Simulation summary

## Y₄Ru₃Rh (P4/mmm, No. 123), point defect Rh_Ru⁰ (site 1 of 3), supercell size: 32 atoms
HLE17 results
density of states within about 0.4 eV of the Fermi level: 0.559 states/eV per atom

## Mg₆LaCu₂ (P4/mmm, No. 123)
HSEsol results
density of states within about 0.4 eV of the Fermi level: 0.454 states/eV per atom

## CoPtZn2 (P4/mmm)
PBEsol results
density of states within about 0.4 eV of the Fermi level: 0.781 states/eV per atom
spin polarisation near the Fermi level: -59.14 %
largest spin moment on one atom: 0.967 μB

## CaRh₄P₃ (P4/mmm, No. 123), point defect P_Ca⁰, supercell size: 32 atoms
rev-vdW-DF2 results
density of states within about 0.4 eV of the Fermi level: 0.399 states/eV per atom

## IrGe4 (P3121), Pt substituting for Ge (site 2 of 3), 1 in 24
rev-vdW-DF2 results
density of states within about 0.4 eV of the Fermi level: 0.283 states/eV per atom

## GdCoC (P4₂/mmc, No. 131), point defect Y_Gd, with 25% yttrium
PBEsol results
density of states within about 0.4 eV of the Fermi level: 0.731 states/eV per atom
spin polarisation near the Fermi level: 17.18 %
net spin moment of the cell: 20.25 μB
largest spin moment on one atom: 6.908 μB

## pyrite-type palladium diselenide, point defect Nb_Pd, substitution level 1/8
r2SCAN results
density of states within about 0.4 eV of the Fermi level: 0.595 states/eV per atom

## Zr₂NbPt₉ (P4/mmm, No. 123)
r²SCAN+rVV10 results
remark: doubtful: the average over energy may be far from the value at the Fermi level itself, and can even change the other way
density of states within about 0.4 eV of the Fermi level: 0.629 states/eV per atom

## chromium mononitride (I4/mmm, No. 139), point defect Pb_Cr, substitution level 1/16
r²SCAN+rVV10 results
density of states within about 0.4 eV of the Fermi level: 0.142 states/eV per atom
spin polarisation near the Fermi level: -12.64 %
net spin moment of the cell: 2.778 μB
largest spin moment on one atom: 2.514 μB

## Mg₅ZnGa₂ (P6₃/mmc, No. 194), point defect Cu_Zn, substitution level 1/6
PBEsol results
density of states within about 0.4 eV of the Fermi level: 0.282 states/eV per atom

## La₃GeSe₂ (Immm, No. 71), point defect Vac_La⁰ (site 2 of 2), supercell size: 30 atoms
HSE06 results
density of states within about 0.4 eV of the Fermi level: 0.213 states/eV per atom

## Sc3Si5 (P1)
r2SCAN results
density of states within about 0.4 eV of the Fermi level: 0.299 states/eV per atom

## CaTi₂O₄ (Cmcm, No. 63), point defect Sb_Ti, substitution level 1/12
PBEsol results
density of states within about 0.4 eV of the Fermi level: 0.415 states/eV per atom

## Mg3Si2 (P4/mbm), neutral Mg vacancy (4-fold site), 40-atom cell
r²SCAN+SOC results
density of states within about 0.4 eV of the Fermi level: 0.251 states/eV per atom

## Co₃Si (P6₃/mmc, No. 194)
LDA (VWN) results
density of states within about 0.4 eV of the Fermi level: 1.379 states/eV per atom

## TiMo2Al8 (Cm), neutral Mo vacancy (next to 11 Al and 1 Ti), 33-atom cell
sX-LDA results
density of states within about 0.4 eV of the Fermi level: 0.343 states/eV per atom

## SnNb2MoS8 (P3m1)
rVV10 results
density of states within about 0.4 eV of the Fermi level: 0.389 states/eV per atom
spin polarisation near the Fermi level: -7.46 %
largest spin moment on one atom: 0.380 μB

## Fe₄RhPd₄ (I4/mmm, No. 139), point defect Rh_Pd⁰, supercell size: 27 atoms
r2SCAN results
density of states within about 0.4 eV of the Fermi level: 0.697 states/eV per atom
spin polarisation near the Fermi level: -55.28 %
net spin moment of the cell: 45.89 μB
largest spin moment on one atom: 3.333 μB

## BaPtGaSn₂ (I4mm, No. 107), point defect Eu_Ba, substitution level 1/5
PBEsol results
density of states within about 0.4 eV of the Fermi level: 0.580 states/eV per atom
spin polarisation near the Fermi level: 40.00 %
net spin moment of the cell: 6.814 μB
largest spin moment on one atom: 6.831 μB

## Y₄Se₃S (Pm3̄m, No. 221), point defect S_Se⁰, supercell size: 32 atoms
SCAN results
density of states within about 0.4 eV of the Fermi level: 0.483 states/eV per atom

## omega-tungsten diboride, point defect Ge_W, substitution level 1/16
PBEsol results
density of states within about 0.4 eV of the Fermi level: 0.301 states/eV per atom

## Ti₄ZnN₃ (P6₃/mmc, No. 194), point defect C_N (site 2 of 2), with 16.7% carbon
WC results
density of states within about 0.4 eV of the Fermi level: 0.508 states/eV per atom

## Mg4Rh2AuCu (R-3m), neutral Rh vacancy, 32-atom cell
HSEsol results
density of states within about 0.4 eV of the Fermi level: 0.326 states/eV per atom

## PtNb2S4Se2 (C2/m)
r2SCAN results
density of states within about 0.4 eV of the Fermi level: 0.153 states/eV per atom